First-principles data

Within HISS, N on O's site near the interface of amorphous Al2O3 on amorphous InGaZn4O7 (0.3 Å into the amorphous Al2O3 from interface 1, at a site bonded to 1 Al + 1 Ga + 2 Zn) (remark: one site in one model; a metastable level in HSE06; includes a wider rearrangement of the stack; the same calculation in HSE06 missed its lab check) is found to have a (0/-1) charge transition level above the a-InGaZn4O7 VBM of 1.78 eV.
Within HSE06 hybrid DFT, interstitial N near the interface of amorphous HfO2 on amorphous InGaZn4O7 (0.6 Å into the amorphous HfO2 from interface 2, bonded to 3 O at charge +5, bonded to 1 Hf + 1 In + 1 O + 1 Zn at charge -1) (remark: one site in one model; a metastable level; includes a wider rearrangement of the stack; this method missed its lab check) is found to have a (+1/0) charge transition level above the a-InGaZn4O7 VBM of 2.41 eV, a trap depth below the conduction band of amorphous InGaZn4O7, +1/0 transition of 0.07 eV, a (+1/0) charge transition level above the a-HfO2 VBM of 2.41 eV and a trap depth below the conduction band of amorphous HfO2, +1/0 transition of 3.15 eV.